With r²SCAN+rVV10 with HSE06 band edges, we obtain for interstitial F in 2H-MoS2 (P63/mmc) (in the growth that favours it most, with chemical potentials relative to the elements of -2.67 eV for F) (remark: a lower state may be missing; not checked against measurements) an E_form at the VBM (q = +1) of 2.18 eV, an E_form at the VBM (q = -1) of 2.53 eV and an E_form (EF at midgap) of 1.79 eV.
With r²SCAN+rVV10 with HSE06 band edges, we obtain for the aluminum interstitial in rhombohedral antimony telluride (growth conditions chosen to minimise the dopant's formation energy, Al chemical potential -0.99 eV referenced to the element) (remark: an unsure finite-size correction; a lower state may be missing; not checked against measurements) an E_form at the VBM (q = +3) of 0.93 eV, an E_form at the VBM (q = +1) of 1.14 eV and an E_form (EF at midgap) of 1.36 eV.
With r²SCAN with HSE06 band edges + a hydrogenic model with r²SCAN's band mass, we obtain for Hf on Ga's site in ZnInGaO4 (R3m) (in the growth that favours it most, with chemical potentials relative to the elements of -5.26 eV for Hf and -0.8 eV for Ga) (remark: not checked against measurements) an E_form at the VBM (q = 0) of 1.07 eV.
With r²SCAN+rVV10 with HSE06 band edges, we obtain for a fluorine dopant on a sulfur site in wurtzite cadmium sulfide (under the most favourable growth conditions for the dopant, Δμ_F = -3.8 eV and Δμ_S = -1.57 eV relative to the elemental phases) (remark: not checked against measurements) an E_form at the VBM (q = +1) of -0.57 eV, an E_form at the VBM (q = -1) of 3.48 eV and an E_form (EF at midgap) of 0.54 eV.
With r²SCAN+rVV10 with HSE06 band edges, we obtain for the nitrogen interstitial in In₃AlAs₄ (P4̄3m, no. 215) (ordered alloy, under the most favorable growth conditions for the defect, Δμ_N = -2.13 eV relative to the elemental phase) (remark: a lower state may be missing; not converged with the cell's size; not checked against measurements) an E_form at the VBM (q = +2) of 4.49 eV.
With r²SCAN with HSE06 band edges, we obtain for a nitrogen dopant on a carbon site in 4H-silicon carbide (substitutional 2b site bonded to 4 Si, mean bond length at the site 1.88 Å, chemical-potential limit that minimises the formation energy, μ_N − μ_N(elemental) = -2.23 eV, μ_C − μ_C(elemental) = -0.59 eV) (remark: not checked against measurements) an E_form at the VBM (q = +1) of -1.20 eV, an E_form at the VBM (q = -1) of 5.55 eV and an E_form (EF at midgap) of 0.37 eV.
Calculations on the ruthenium interstitial in monoclinic zirconia (growth conditions chosen to minimise the dopant's formation energy, Ru chemical potential 0 eV referenced to the element) with r²SCAN with HSE06 band edges (remark: a lower state may be missing; the defect may not keep this charge in a larger cell; an unsure finite-size correction; not checked against measurements) yield an E_form at the VBM (q = +6) of -5.00 eV.
Calculations on a lithium dopant on a silicon site in beta-silicon nitride (under the most favourable growth conditions for the dopant, Δμ_Li = -1.6 eV and Δμ_Si = -1.6 eV relative to the elemental phases) with r²SCAN with HSE06 band edges (remark: not checked against measurements) yield an E_form at the VBM (q = +3) of 6.67 eV, an E_form at the VBM (q = +2) of 7.78 eV, an E_form at the VBM (q = +1) of 8.12 eV, an E_form at the VBM (q = 0) of 7.38 eV, an E_form at the VBM (q = -1) of 8.38 eV and an E_form at the VBM (q = -2) of 10.09 eV.
With r²SCAN+rVV10 with HSE06 band edges + a hydrogenic model with r²SCAN's band mass, we obtain for a lead dopant on an indium site in zincblende indium arsenide (under the most favourable growth conditions for the dopant, Δμ_Pb = -0.17 eV and Δμ_In = -0.72 eV relative to the elemental phases) (remark: not checked against measurements) an E_form at the VBM (q = 0) of 0.49 eV.
Calculations on a titanium dopant on an yttrium site in rhombohedral yttrium oxyfluoride (R3̄m, no. 166) (under the most favourable growth conditions for the dopant, Δμ_Ti = -1.02 eV and Δμ_Y = -3 eV relative to the elemental phases) with r²SCAN with HSE06 band edges (remark: not checked against measurements) yield an E_form at the VBM (q = +1) of -3.11 eV, an E_form at the VBM (q = 0) of 1.15 eV, an E_form at the VBM (q = -1) of 6.20 eV and an E_form (EF at midgap) of 0.21 eV.
Calculations on the sodium interstitial in tetragonal barium titanate (growth conditions chosen to minimise the dopant's formation energy, Na chemical potential 0 eV referenced to the element) with r²SCAN with HSE06 band edges (remark: the perfect host is probably unstable at 0 K; a lower state may be missing; not checked against measurements) yield an E_form at the VBM (q = +1) of -0.24 eV and an E_form (EF at midgap) of 1.41 eV.
With r²SCAN with HSE06 band edges, we obtain for an arsenic dopant on a phosphorus site in zincblende aluminum phosphide (F4̄3m, no. 216) (under the most favourable growth conditions for the dopant, Δμ_As = 0 eV and Δμ_P = -0.24 eV relative to the elemental phases) (remark: not checked against measurements) an E_form at the VBM (q = 0) of 0.05 eV and an E_form (EF at midgap) of 0.05 eV.
With r²SCAN+rVV10 with HSE06 band edges, we obtain for the nickel interstitial in h-boron nitride (growth conditions chosen to minimise the dopant's formation energy, Ni chemical potential 0 eV referenced to the element) (remark: a lower state may be missing; not checked against measurements) an E_form at the VBM (q = +1) of 0.77 eV, an E_form at the VBM (q = 0) of 3.21 eV, an E_form at the VBM (q = -1) of 8.59 eV, an E_form at the VBM (q = -2) of 13.66 eV and an E_form (EF at midgap) of 3.21 eV.
With r²SCAN with HSE06 band edges, we obtain for a silicon dopant on an oxygen site in B-niobium pentoxide (C2/c, no. 15) (2-coordinate 8f site with Nb neighbors at d_mean = 1.94 Å, in the growth limit that most favors the defect, μ_Si = -2.67 eV and μ_O = -3.19 eV taking the pure elements as zero) (remark: not checked against measurements) an E_form at the VBM (q = +4) of -9.62 eV.
With r²SCAN with HSE06 band edges, we obtain for an yttrium dopant on an aluminum site in sapphire (alumina) (under the most favourable growth conditions for the dopant, Δμ_Y = -1.83 eV and Δμ_Al = -0.02 eV relative to the elemental phases) (remark: not checked against measurements) an E_form at the VBM (q = 0) of 2.95 eV, an E_form at the VBM (q = -1) of 11.46 eV, an E_form at the VBM (q = -2) of 19.67 eV and an E_form (EF at midgap) of 2.95 eV.
With r²SCAN with HSE06 band edges, we obtain for a strontium dopant on an aluminum site in w-aluminum nitride (under the most favourable growth conditions for the dopant, Δμ_Sr = -0.75 eV and Δμ_Al = -2.23 eV relative to the elemental phases) (remark: not converged with the cell's size; not checked against measurements) an E_form at the VBM (q = -1) of 6.14 eV and an E_form (EF at midgap) of 3.34 eV.
Calculations on a molybdenum dopant on an aluminum site in GaAl₇N₈ (Cm, no. 8) (ordered alloy, Wyckoff position 4b coordinated by 4 N atoms at 1.89 Å on average, in the growth limit that minimizes the defect formation energy, with Mo and Al chemical potentials of -0.16 and -2.23 eV referenced to the pure elements) with r²SCAN with HSE06 band edges (remark: not checked against measurements) yield an E_form at the VBM (q = +2) of -1.93 eV, an E_form at the VBM (q = +1) of -0.17 eV, an E_form at the VBM (q = 0) of 3.71 eV, an E_form at the VBM (q = -1) of 8.19 eV, an E_form at the VBM (q = -2) of 13.32 eV and an E_form (EF at midgap) of 2.45 eV.
With r²SCAN with HSE06 band edges, we obtain for a hafnium dopant on a gallium site in CuAu-ordered GaAlAs₂ (ordered alloy, under the most favorable growth conditions for the defect, Δμ_Hf = -2.08 eV and Δμ_Ga = -0.68 eV relative to the elemental phases) (remark: not checked against measurements) an E_form at the VBM (q = +1) of 1.01 eV, an E_form at the VBM (q = 0) of 2.46 eV, an E_form at the VBM (q = -1) of 4.60 eV, an E_form at the VBM (q = -2) of 6.78 eV and an E_form (EF at midgap) of 1.94 eV.
With r²SCAN with HSE06 band edges, we obtain for the silver interstitial in rocksalt magnesium oxide (growth conditions chosen to minimise the dopant's formation energy, Ag chemical potential 0 eV referenced to the element) (remark: a lower state may be missing; an unsure finite-size correction; not checked against measurements) an E_form at the VBM (q = +3) of 5.04 eV and an E_form at the VBM (q = +2) of 5.49 eV.
Calculations on a copper dopant on a hafnium site in monoclinic hafnium oxide (P2₁/c, no. 14) (under the most favourable growth conditions for the dopant, Δμ_Cu = -0.47 eV and Δμ_Hf = -9.21 eV relative to the elemental phases) with r²SCAN with HSE06 band edges (remark: not checked against measurements) yield an E_form at the VBM (q = +3) of 2.30 eV, an E_form at the VBM (q = +2) of 2.38 eV, an E_form at the VBM (q = +1) of 2.97 eV, an E_form at the VBM (q = 0) of 3.79 eV, an E_form at the VBM (q = -1) of 4.53 eV and an E_form at the VBM (q = -2) of 6.44 eV.
With r²SCAN with HSE06 band edges, we obtain for a sodium dopant on a hafnium site in HZO (HfZrO₄) (P1̄, no. 2) (ordered alloy, under the most favorable growth conditions for the defect, Δμ_Na = -2.29 eV and Δμ_Hf = -9.21 eV relative to the elemental phases) (remark: not checked against measurements) an E_form at the VBM (q = -1) of 5.99 eV, an E_form at the VBM (q = -3) of 8.95 eV and an E_form (EF at midgap) of 0.89 eV.
With r²SCAN with HSE06 band edges, we obtain for a nickel dopant on a titanium site in anatase titanium dioxide (I4₁/amd, no. 141) (under the most favourable growth conditions for the dopant, Δμ_Ni = -1.38 eV and Δμ_Ti = -7.8 eV relative to the elemental phases) (remark: not checked against measurements) an E_form at the VBM (q = +3) of -0.28 eV, an E_form at the VBM (q = +2) of 0.27 eV, an E_form at the VBM (q = +1) of 2.14 eV, an E_form at the VBM (q = 0) of 2.12 eV, an E_form at the VBM (q = -1) of 3.73 eV and an E_form at the VBM (q = -2) of 5.66 eV.
With r²SCAN with HSE06 band edges + a polaron self-interaction correction, we obtain for a potassium dopant on an indium site in bixbyite indium oxide (8a site, 6-fold coordinated by O, average neighbour distance 2.18 Å, at the chemical potentials giving the lowest formation energy, μ_K = -2.09 eV and μ_In = -2.98 eV referenced to the elements) (remark: not checked against measurements) an E_form at the VBM (q = -1) of 5.82 eV and an E_form (EF at midgap) of 4.52 eV.
With r²SCAN with HSE06 band edges, we obtain for Ga on Zr's site in Pb2ZrTiO6 (R3m) (in the growth that favours it most, with chemical potentials relative to the elements of -3.57 eV for Ga and -9.04 eV for Zr) (remark: not checked against measurements) an E_form at the VBM (q = +1) of 1.10 eV, an E_form at the VBM (q = -1) of 1.70 eV and an E_form (EF at midgap) of -0.24 eV.
With r²SCAN+rVV10 with HSE06 band edges, we obtain for the aluminum interstitial in alpha-tin monoxide (growth conditions chosen to minimise the dopant's formation energy, Al chemical potential -4.02 eV referenced to the element) (remark: an unsure finite-size correction; a lower state may be missing; the defect may not keep this charge in a larger cell; not checked against measurements) an E_form at the VBM (q = +2) of 4.49 eV.
With HSE06, we obtain for the fluorine interstitial in A-type lanthanum oxide (chemical potentials referenced to the elemental phases) (remark: a lower state may be missing; the guest may have taken a host atom's site; not checked against measurements) an E_form at the VBM (q = +3) of -4.44 eV, an E_form at the VBM (q = +2) of -4.31 eV and an E_form at the VBM (q = +1) of -3.84 eV.
With r²SCAN with HSE06 band edges + a polaron self-interaction correction, we obtain for a scandium dopant on a silicon site in sinoite (disilicon dinitride oxide) (under the most favourable growth conditions for the dopant, Δμ_Sc = -3.87 eV and Δμ_Si = -1.6 eV relative to the elemental phases) (remark: not converged with the cell's size; not checked against measurements) an E_form at the VBM (q = 0) of 4.31 eV.
With r²SCAN with HSE06 band edges, we obtain for Al on Ge's site in GeSi3 (P-4m2) (an ordered alloy, in the growth that favours it most, with chemical potentials relative to the elements of 0 eV for Al and 0 eV for Ge) (remark: not checked against measurements) an E_form at the VBM (q = -1) of 1.20 eV and an E_form (EF at midgap) of 0.73 eV.
With r²SCAN+rVV10 with HSE06 band edges, we obtain for interstitial N in ZnTe (F-43m) (in the growth that favours it most, with chemical potentials relative to the elements of -1.03 eV for N) (remark: a lower state may be missing; not checked against measurements) an E_form at the VBM (q = +1) of 4.08 eV, an E_form at the VBM (q = 0) of 4.43 eV, an E_form at the VBM (q = -1) of 5.46 eV, an E_form at the VBM (q = -2) of 7.76 eV, an E_form at the VBM (q = -3) of 9.58 eV and an E_form (EF at midgap) of 4.29 eV.
Calculations on an aluminum dopant on a germanium site in alpha-germanium selenide (under the most favourable growth conditions for the dopant, Δμ_Al = -1.81 eV and Δμ_Ge = 0 eV relative to the elemental phases) with r²SCAN+rVV10 with HSE06 band edges (remark: not checked against measurements) yield an E_form at the VBM (q = +1) of 1.06 eV, an E_form at the VBM (q = 0) of 1.56 eV, an E_form at the VBM (q = -1) of 2.31 eV and an E_form (EF at midgap) of 1.56 eV.
Calculations on a platinum dopant on an yttrium site in cubic yttrium oxide (Ia3̄, no. 206) (24d Wyckoff site, 6 O neighbors at an average of 2.28 Å, most favourable growth conditions, Δμ_Pt = 0 eV and Δμ_Y = -7.67 eV relative to the elemental phases) with r²SCAN with HSE06 band edges (remark: not checked against measurements) yield an E_form at the VBM (q = -3) of 12.64 eV and an E_form (EF at midgap) of 2.13 eV.
With HSE06, we obtain for the fluorine interstitial in orthorhombic tantalum(V) nitride (chemical potentials referenced to the elemental phases) (remark: a lower state may be missing; not checked against measurements) an E_form at the VBM (q = -1) of -0.42 eV.